When BiSbIn6S12 (space group Pm) is calculated with DFT-PBEsol, the theoretical bandgap energy is 1.47 eV.
When Pb4CdS3Se2 (space group R3m) is calculated with r²SCAN+rVV10+SOC, the mh* (harmonic average over directions) is 0.160 m_0.
We ran TASK on the CaIrO3(0001) surface (space group R-3) (19.4 Å thin film) and found that its net spin moment is 0.20 μB per atom.
When the AgCu2(110) surface (space group I4/mmm) (9.6 Å thin film) is calculated with DFT-r2SCAN, the vacuum work function is 4.33 eV.
When the CaAg2TeSe4(110) surface (space group Imma) (14.1 Å thin film) is calculated with SG4, the vacuum work function is 4.62 eV.
We ran MACE-MPA-0 (machine-learned potential) on Cr2Ag2SbS6 (space group C2/m) and found that its bulk modulus K is 52 GPa.
We ran DFT-r2SCAN on In2GaBNP3 (space group P1) and found that its vt (polycrystal) is 3.473 km s⁻¹ and its θD from elastic constants is 442.3 K.
We ran DFT-PBEsol on the Ni8N(111) surface (space group Fm-3m) (16.4 Å thin film) and found that its net spin moment is 0.28 μB per atom.
When the Ba2MgAl2As4(010) surface (space group C2/m) (6.1 Å thin film) is calculated with DFT (LDA) (remark: doubtful: the cell's symmetry or starting geometry may have kept it from a lower structure), the vacuum work function is 3.64 eV.
When ordered Mg0.5Cd0.5Te (space group C2/m) is calculated with r²SCAN+SOC (remark: doubtful: the average over energy may be far from the value at the Fermi level itself, and can even change the other way), the average DOS within approximately ±0.4 eV of the Fermi level is 0.259 states/eV per atom.
When an Ir substitutional on Ru in WC-type RuB (sublattice concentration 1/18) is calculated with DFT-r2SCAN, the cell length a is 2.867 Å, the lattice constant c is 2.840 Å, the avg. dopant–NN distance (6 neighbors) is 2.202 Å and the relative change in volume per atom is 0.303 %.
We ran DFT-HSE06 on the Ga2S2Te(010) surface (space group Cc) (6.9 Å thin film) and found that its conduction band minimum below the vacuum level is 4.08 eV.
When VSnS4 (space group P2/c) is calculated with rVV10, the lowest optical-branch frequency at the BZ center (negative for an imaginary mode) is -41.64 cm^-1.
When a substitutional Pd dopant (site 1 of 2) in Cu (space group C2/m) (sublattice concentration 1/27) is calculated with DFT-r2SCAN, the energy of substitution is -0.37 eV.
When a neutral Pd-on-Mg antisite in Mg2Pd3As2 (space group C2/m) (28-atom cell, from the pure elements) is calculated with MACE-MPA-0 (machine-learned potential) (remark: doubtful: it relaxed to a cell whose proportions differ from the given one's by over 8%), the ΔEf is 0.89 eV.
We ran DFT-HSE06 on Mg4IrRhSn2 (space group P-6m2) and found that its average DOS within approximately ±0.4 eV of the Fermi level is 0.329 states/eV per atom.